DFT results

Calculations on a surface Ni atom (bonded to 4 Si, and to Cl and Zr of the adsorbate; level with the adsorbate-free surface's top heavy atom; one of 2 alike) beside intact adsorbed ZrCl4 on bare NiSi(010), in the setting Pnma, whose b is the shortest axis (coverage 0.89 per nm²) with RPBE ΔSCF on r²SCAN+rVV10 geometries (remark: its lab check passed, but had no case like this; the thin slab distorts; the surface is metastable, as it has a lower form; its calibration, in a metal, may not carry over; a bond of the surface opens) yield an E_B(Ni 2p3/2) (E_F = 0, calibrated to one experimental line) of 852.73 eV.

With r²SCAN ΔSCF on r²SCAN+rVV10 geometries, we obtain for a surface Ni atom (bonded to 6 Al and 4 Ni, and to Al of the adsorbate; 0.2 Å below the adsorbate-free surface's top heavy atom) beside intact adsorbed AlHMe2 on bare NiAl(110) (coverage 1.08 per nm²) (remark: its lab check passed, but had no case like this; partly dissociated, with a bond stretched by over 18%) an E_B(Ni 2p3/2) (E_F = 0, calibrated to one experimental line) of 852.89 eV, an E_B(Ni 2p3/2) − E_B(substrate Ni 2p3/2) of 0.02 eV, a ΔBE_initial(Ni 2p3/2) vs. substrate peak of -0.03 eV and a Ni 2p3/2 final-state shift vs. the substrate line of 0.05 eV.